When Be solute in ZrB₂ in P6/mmm (chemical potentials bounded by the elemental phases or spontaneous vacancy formation, competing compounds not considered) is calculated with r2SCAN meta-GGA (remark: this method missed its lab check; may not be converged with the cell's size; this route is in doubt), the equilibrium activation energy Q for diffusion via Zr vacancies in the Zr-rich limit, measured from its lowest-energy site is 14.76 eV and the B-rich equilibrium activation enthalpy of diffusion via V_Zr, with its most stable site as the zero of energy is 6.76 eV.